| crystal | symmetry | theory | result |
|---|---|---|---|
| ZnMn3O(PO4)3 | P2_1/m, monoclinic | r2SCAN+U | EFG V_zz (Zn) 1.79 ×10²¹ V/m²; Zn quadrupolar asymmetry parameter η_Q 0.18; unsigned quadrupole coupling constant (QCC) of Zn 5.28 MHz; highest pure quadrupole resonance frequency of zinc 1.58 MHz |
| Cs2SeBr2Cl4 | I4/mmm | r2SCAN+rVV10 | EFG V_zz (Cs) 1.08 ×10²¹ V/m²; Cs quadrupolar asymmetry parameter η_Q 0.00; unsigned quadrupole coupling constant (QCC) of Cs 0.090 MHz; highest pure quadrupole resonance frequency of cesium 0.019 MHz; EFG V_zz (Se) -8.65 ×10²¹ V/m²; Se quadrupolar asymmetry parameter η_Q 0.00 |
| Rh4Zn3As | P4/mmm, tetragonal | r²SCAN | EFG V_zz (Rh) 3.90 ×10²¹ V/m²; Rh quadrupolar asymmetry parameter η_Q 0.94; EFG V_zz (As) 1.03 ×10²¹ V/m²; As quadrupolar asymmetry parameter η_Q 0.00; unsigned quadrupole coupling constant (QCC) of As 7.77 MHz; highest pure quadrupole resonance frequency of arsenic 3.89 MHz |
| Nd3MnGaS7 | P63 | r²SCAN | EFG V_zz (Mn) -0.35 ×10²¹ V/m²; Mn quadrupolar asymmetry parameter η_Q 0.00; unsigned quadrupole coupling constant (QCC) of Mn 2.80 MHz; highest pure quadrupole resonance frequency of manganese 0.841 MHz; EFG V_zz (Ga) -0.69 ×10²¹ V/m²; Ga quadrupolar asymmetry parameter η_Q 0.00 |
| Ti2VSn | Ama2, orthorhombic | r²SCAN | EFG V_zz (V) -1.01 ×10²¹ V/m²; V quadrupolar asymmetry parameter η_Q 0.88; unsigned quadrupole coupling constant (QCC) of V 1.27 MHz; highest pure quadrupole resonance frequency of vanadium 0.250 MHz; EFG V_zz (Sn) 2.67 ×10²¹ V/m²; Sn quadrupolar asymmetry parameter η_Q 0.05 |
| BaBe(AsO4)F | Cc, monoclinic | r²SCAN | EFG V_zz (F) 4.58 ×10²¹ V/m²; F quadrupolar asymmetry parameter η_Q 0.19 |
| CdThI6 | P-31m, trigonal | r2SCAN+rVV10 | EFG V_zz (Cd) -1.35 ×10²¹ V/m²; Cd quadrupolar asymmetry parameter η_Q 0.00; EFG V_zz (Th) -4.36 ×10²¹ V/m²; Th quadrupolar asymmetry parameter η_Q 0.00; unsigned quadrupole coupling constant (QCC) of Th 328 MHz; highest pure quadrupole resonance frequency of thorium 98.5 MHz |
| NbPd12Ga3 | P4/mmm, tetragonal | r²SCAN | EFG V_zz (Nb) 0.71 ×10²¹ V/m²; Nb quadrupolar asymmetry parameter η_Q 0.00; unsigned quadrupole coupling constant (QCC) of Nb 5.51 MHz; highest pure quadrupole resonance frequency of niobium 0.919 MHz |